Computed values

a-InGaZnO4 at a low density of 5.24 g/cm³, O atom (bonded to 1 In, 1 Ga and 1 Zn; 2.87 Å from the defect) at an O vacancy holding one H (charge -1; as H on metal; the missing O was bonded to 1 Ga and 2 Zn; nearest metals Zn at 1.6 Å, Ga at 1.7 Å, Zn at 2.1 Å, Zn at 2.8 Å and Zn at 3.7 Å)
functional: r2SCAN
remark: not checked against measurements; a learned potential made the glass; it may ionize in a larger cell; metals trap two of the electrons, and in HSE06 such forms are almost never as stable as charge +1; without the cell's charged background, about 0.2 eV higher per unit of positive charge; with the core hole its sign may differ
initial-state ΔBE(O 1s) vs. the O mean in the defect-free film: -0.28 eV
initial-state O 1s core-level binding energy shift relative to the same atom in the defect-free structure: -0.19 eV

CoSi2 (Fm-3m, cubic), vacancy-mediated titanium diffusion, substitutional on the Co site, paired with V_Co
functional: RPBE on r2SCAN geometries
remark: not checked against measurements; an upper bound; activation energies built on it missed their lab check
3D migration barrier: 2.33 eV
peak energy of the highest impurity–vacancy exchange step, measured from the most strongly bound impurity–vacancy pair: 1.63 eV

gaseous Co(acac), name: (acetylacetonato)cobalt
functional: ωB97M-V//ωB97X-D3(BJ)
lowest-energy spin multiplicity: 3

Ge, (Va_Ge + N_Ge) complex, total magnetic moment 0 μB for q = -1 and 1 μB for q = -2
functional: HSE06
remark: the spin is unsure; depends on the cell's size; such values missed their lab check
Franck–Condon shift dFC in charge state -1, from the geometry of charge state -2: 0.08 eV
Huang-Rhys parameter for charge state -1, from the relaxed geometry of charge state -2: 8.1
ħΩ (charge -1, -1/-2 configuration coordinate): 10 meV
Franck–Condon shift dFC in charge state -2, from the geometry of charge state -1: 0.10 eV
Huang-Rhys parameter for charge state -2, from the relaxed geometry of charge state -1: 11
ħΩ (charge -2, -1/-2 configuration coordinate): 10 meV

isolated neutral O–F atom pair, lowest-energy electronic solution found, vs. two non-interacting atoms
functional: scalar-relativistic ωB97M-V
remark: not checked against measurements
interaction energy ΔE_int at 0.3 Å: 771.1 eV
interaction energy ΔE_int at 0.35 Å: 535.2 eV
interaction energy ΔE_int at 0.4 Å: 374.7 eV
interaction energy ΔE_int at 0.45 Å: 264.5 eV
interaction energy ΔE_int at 0.5 Å: 187.4 eV
interaction energy ΔE_int at 0.6 Å: 94.91 eV

hexafluorobutadiene adsorbed on Si(100)-(2×1), with one NH2 and one H on each dimer, and every NH2 on the same side of the row, coverage 0.85 per nm², reacted: C4H4N2F6 (with H4N2 from the surface, on Si)
functional: r2SCAN+rVV10
remark: not checked against measurements; other products may be lower
reactive adsorption energy E_ads vs. gas-phase adsorbate (more negative = stronger binding): -1.34 eV

amorphous InGaZnO4 capped with amorphous HfO2, O atom (bonded to 1 H at 0.97 Å and 2 Hf at 2.23 to 2.25 Å; bonded to the added H; at the interface) at interstitial H (charge +1; 0.4 Å into the amorphous HfO2 from the interface) in a stack
functional: HSE06 ΔSCF
remark: atoms' shifts narrowly missed their lab check; one small model of the interface; includes a wider rearrangement of the stack
O 1s binding energy shift with respect to the same atom without the defect: 1.57 eV

reaction RuO(cymene)* → RuO* + cymene* on Ru(10-15), cymene: p-cymene
functional: rev-vdW-DF2
remark: this method puts whole depositions too far uphill; a bond is so stretched that an adsorbate may be little more than its pieces
surface reaction energy ΔE, each adsorbate in its own cell: -0.39 eV

perovskite BaTiO3, (001) film at 0% biaxial strain, space group R3m, pseudocubic axes a ≤ b
functional: PBEsol
remark: not checked against measurements
mean polar displacement Δ_Ti along a: 0.101 Å
site-averaged Ti polar displacement δb: 0.101 Å
average polar shift of Ti in the c direction: 0.103 Å

an isolated pair of neutral Re and Bi atoms, lowest electronic state found, relative to the separate atoms
functional: scalar-relativistic r2SCAN
remark: not checked against measurements; lacks spin-orbit coupling, which matters here
interaction energy ΔE_int at 1.2 Å: 155.0 eV
interaction energy ΔE_int at 1.3 Å: 102.2 eV
interaction energy ΔE_int at 1.4 Å: 67.87 eV
interaction energy ΔE_int at 1.5 Å: 45.27 eV
interaction energy ΔE_int at 1.6 Å: 29.42 eV
interaction energy ΔE_int at 1.8 Å: 11.09 eV

reaction of Ge(OH)3(OGeF(OH)2) with H2O in water to yield GeF(OH)3 and Ge(OH)4, in pure water, 1 M undissociated molecules, continuum solvation only
functional: DLPNO-CCSD(T)/CBS//B3LYP-D4 plus ωB97M-V/SMD solvation
remark: checked against only a few measurements
Gibbs free energy of reaction at 25 °C: -7.2 kJ mol⁻¹

cubic diamond (C), O_C, net charge -1, 1 unpaired e⁻, 1E20 defects/cc, temperature 300 K, relaxation-time approx., free-carrier scattering omitted
functional: HSE06 (partly with r2SCAN force constants) + T-matrix and Boltzmann transport
remark: the same calculation in r2SCAN missed its lab check on dopants that give free carriers; leaves out scattering by the defect's spin or reorientation; rough, as its spin state depends on the k-points
phonon frequency at 50% thermal conductivity accumulation: 5.3 THz
phonon mean free path Λ corresponding to a normalized cumulative thermal conductivity of 50%: 2400 nm

reaction IrO(cod)* → Ir(cod)* + O* on Ir(211), cod: 1,5-cyclooctadiene
functional: harmonic transition-state theory on r2SCAN+rVV10//rev-vdW-DF2
remark: the same calculation in rev-vdW-DF2 missed its lab check on barriers
log10 of the forward rate constant in s⁻¹ at 200 °C: 8.3
log10 of the forward rate constant in s⁻¹ at 300 °C: 9.2
log10 of the forward rate constant in s⁻¹ at 400 °C: 9.9
base-10 logarithm of the per-site reverse rate constant in s⁻¹ at 300 °C and unit coverages: 2.8

ferroelectric Pca2_1 Hf0.5Zr0.5O2(111) film sandwiched between Ru(0001) electrodes under short-circuit conditions, 6 cation planes thick, ordered alloy, hcp Ru strained to fit the film, abrupt single-domain model, polarization counted from cubic fluorite, with 1/4 O added for each outermost cation at its top interface, polarized toward the top interface, at the interface that the polarization points toward
functional: r2SCAN+rVV10
remark: not checked against measurements
2D density of O(film)···Ru(electrode) close contacts: 13.3 per nm²
closest O(film)···Ru(electrode) contact: 2.10 Å
⟨d⟩ of O(film)–Ru(electrode) contacts: 2.17 Å
2D density of Hf(film)···Ru(electrode) close contacts: 15.5 per nm²
closest Hf(film)···Ru(electrode) contact: 2.85 Å
⟨d⟩ of Hf(film)–Ru(electrode) contacts: 3.44 Å

removal of one chlorine atom from an isolated GaHCl molecule to leave GaH
functional: ωB97M-V//ωB97X-D3(BJ)
remark: not checked against measurements
bond strength (BDE, 0 K): 2.87 eV

TiN(100) (clean surface), reaction [C4H10O3P]* + Ru(PhEt)(Et-chd) → [C4H10O3P]Ru(PhEt)* + Et-chd (Ru(PhEt)(Et-chd) = (1-ethyl-1,4-cyclohexadiene)(ethylbenzene)ruthenium) at a full inhibitor layer of butylphosphonic acid (bound by BuPO3H2 → PC4H10O3* + ½ H2; 5.6 per nm²), less one molecule per cell,, in-plane cell area 1.78 nm², pressure of the gas 10 Pa
functional: transition-state theory on rev-vdW-DF2//r2SCAN+rVV10
remark: not checked against measurements; from a constrained structure, not a true saddle; with estimated vibrations
lg of the reactive collision probability at the surface at 250 °C: -59.4

amorphous SiO2 with 4.1 OH/nm², reaction MoF6 → MoF5* + F* at a full inhibitor layer of (dimethylamino)trimethylsilane (bound by SiMe3(NMe2) + H* → SiC3H9* + C2H7N; 2.8 per nm²), simulation cell cross-section 1.45 nm²
functional: HSE06-D3(BJ)//r2SCAN+rVV10
remark: not checked against measurements; one patch of a glass that a learned potential made; the slab has a lower form
reaction energy to the adsorbed products, relative to the separated reactants: 0.33 eV

an adlayer of CH on Cu(111), 0.9 nm² cell
functional: optB88-vdW//rev-vdW-DF2
integral formation energy per adsorbate at 1.1 nm⁻², CH4(g)/H2(g) references: 2.45 eV
integral formation energy per adsorbate at 4.4 nm⁻², CH4(g)/H2(g) references: 2.39 eV

amorphous HfO2 with 6.7 OH/nm², reaction O-H* + Hf(NMe2)4 → O-Hf(NMe2)3* + HNMe2 (Hf(NMe2)4 = tetrakis(dimethylamido)hafnium) at a full inhibitor layer of hexamethyldisilazane (bound by SiMe3(NHSiMe3) + H* → SiC3H9* + SiC3H11N; 2.5 per nm²), in-plane cell area 1.19 nm², pressure of the gas 10 Pa
functional: transition-state theory on rev-vdW-DF2//r2SCAN+rVV10
remark: not checked against measurements; a surface atom is drawn up, over an unknown barrier; one patch of a glass that a learned potential made; the top may be a constrained point on the way into the layer; with estimated vibrations
common logarithm of the rate coefficient for the reverse process (per second) at 250 °C: 4.7

Sb_3 cluster on the clean α-Al2O3(0001) surface, lowest-energy isomer identified, without surface reaction
functional: PBEsol
remark: the same calculation in r2SCAN+rVV10 missed its lab check; the flat form isn't level
energy released per atom when isolated adatoms aggregate into the cluster (positive if exothermic): 1.42 eV
adatom detachment energy (one atom, final state an isolated adatom): 1.88 eV
average binding energy per atom of the supported cluster, free-atom reference (positive = bound): 2.58 eV

wz-AlN with In on 25% of all cation sites, ordered into alternate cation layers along c, free of stress, Al36In12N48 per cell, coherent 180° polarization switching through the hexagonal layered form
functional: r2SCAN+rVV10
remark: not checked against measurements
polarization switching barrier: 382.7 meV per formula unit
E_reversed − E_initial (dopants fixed in place): 0.1 meV per formula unit
half of the polarisation reversal 2P_s along the c-axis: 130.7 μC cm⁻²

the gas-phase dissociative ionization e⁻ + PtCl2 → PtCl + Cl⁺ + 2 e⁻
functional: PBE0-D3(BJ)//ωB97X-D3(BJ)
remark: not checked against measurements
Eth (thermochemical, 0 K): 16.62 eV

the gas-phase reaction TiCl(OH)3 → Ti(OH)3 + Cl
functional: CCSD(T)//PBE0-D3(BJ)
reaction enthalpy for bond cleavage at 298 K: 405.3 kJ mol⁻¹

tetragonal (P4mm) BaTiO3(001) sandwiched between short-circuited Al(001) electrodes, 17 cation planes thick, ending in BaO, fcc Al strained to fit the film, abrupt single-domain model
functional: LDA on r2SCAN+rVV10 geometries
remark: the same calculation in HSE06 missed its lab check; an electrode reconstructed; sensitive to spin; carriers spilled into the film in r2SCAN+rVV10, so barriers and fields reflect a pinned band edge, not the interface; rough, as the potential in the film isn't linear
EC − EF at the interface that the polarisation points away from: -0.41 eV
electron SBH at the interface on the head side of the polarization vector: -0.43 eV
hole Schottky barrier height with polarization pointing away from the interface: 2.14 eV
hole injection barrier at the electrode to which the polarization points: 2.15 eV